First-principles data

Compound; Space group; System; Theory; Ionization energy [eV]; expt.
(011)-oriented orthorhombic Y2SeS2 surface; No. 71; -; r²SCAN; 6.22; -
(010)-oriented double perovskite TiMgLa2O6 surface; -; -; r²SCAN; 5.97; -
(100)-oriented cubic MgO2 surface; -; -; r²SCAN; 5.93; -
(110)-oriented orthorhombic AlY3O6 surface; No. 36; -; r²SCAN; 5.36; -
(010)-oriented orthorhombic MnBiCa2O6 surface; No. 36; -; r²SCAN; 5.79; -
(100)-oriented orthorhombic BiAuNa2 surface; No. 63; -; r²SCAN; 2.52; -
(010)-oriented orthorhombic Be2ZnTe3 surface; No. 44; -; r2SCAN+rVV10; 5.49; -
(100)-oriented tetragonal CaLi2SiSe4 surface; No. 121; -; r2SCAN+rVV10; 6.33; -
(11-20)-oriented rhombohedral InCdSbTe surface; No. 160; -; r2SCAN+rVV10; 5.11; -
(001)-oriented anti-K2NiF4-type Ba4As2O surface; -; -; r2SCAN+rVV10; 2.78; -
(20-1)-oriented monoclinic V2CoSe4 surface; No. 12; -; r²SCAN; 5.37; -
(110)-oriented tetragonal Pd2SeI2 surface; No. 141; -; r2SCAN+rVV10; 5.98; -
(210)-oriented zincblende Ge0.5Si0.5 surface; No. 216; -; r²SCAN; 4.83; -
Be2SeS; R3m; (11-20) surface; r²SCAN; 6.35; -
Sr4CoNbO8; Cmmm; (010) surface, no spin; r²SCAN; 3.05; -
(111)-oriented fluorite CdF2 surface; No. 225; -; r²SCAN; 8.61; CdF2 (Fm-3m): ionisation energy 11.7 eV (photoemission threshold, Ar-sputtered and annealed surface, UPS)
(0001)-oriented trigonal InGeSe3 surface; No. 162; -; r2SCAN+rVV10; 6.19; -
Ba2SiS4; Pnma; (001) surface; r²SCAN; 4.73; -
(0001)-oriented 2H-NbS2 surface; -; -; r2SCAN+rVV10; 6.30; -
bismuthinite (Bi2S3); No. 62; (100) surface plane; r2SCAN+rVV10; 5.79; -
(0001)-oriented trigonal PbAs2O6 surface; No. 162; -; r²SCAN; 5.63; -
(110)-oriented tetragonal SnHgRb2Se4 surface; No. 121; -; r²SCAN; 3.63; -
(20-1)-oriented monoclinic TiK2S3 surface; No. 15; -; r²SCAN; 4.83; -
(11-20)-oriented rhombohedral ordered ZnSe0.25S0.75 surface; No. 160; -; r²SCAN; 6.16; -